InGaAlAsSb2 (P1) / PET-OMAD-S (machine-learned potential) / ΔH$_{mix}$ relative to Ga$_2$AlAsSb$_2$ (Cm) and In$_2$AlAsSb$_2$ (Cm) -3.822 meV/atom